PrLuO3 (space group Pnma, orthorhombic) by hybrid DFT (HSE06) (remark: 4f levels left out) => computed energy band gap 6.22 eV
MgRh2Bi (space group P4/nmm, tetragonal) by DFT (PBEsol) => E_form -0.10 eV atom⁻¹
Na2BaCuGaSi3 (space group Pmn21, orthorhombic) by DFT (r2SCAN) => volumetric mass density 3.52 g/cc, decomposition energy ΔEd (compound minus competing phases) 26 meV/atom, atomisation energy per atom 3.36 eV atom⁻¹
Na4AgCl6 (space group Cc, monoclinic) by r2SCAN+rVV10 => volumetric mass density 2.71 g/cc, decomposition energy ΔEd (compound minus competing phases) 51 meV/atom, atomisation energy per atom 3.08 eV atom⁻¹
NaSnSbO3 (space group P213, cubic) by DFT (r2SCAN) => volume 20.0 Å³ per atom
WMo2Fe3Ge3 (space group P3m1, trigonal), (10-12) surface plane, NM calculation by DFT (r2SCAN) (remark: may be polar) => E_surf 2.77 J/m2
V12WN3 (space group P-1) by DFT (r2SCAN) => bulk elastic modulus 236 GPa
Ti3Ni2Pt6Cu (space group P4/mmm, tetragonal) by DFT (r2SCAN) => E_form -0.77 eV atom⁻¹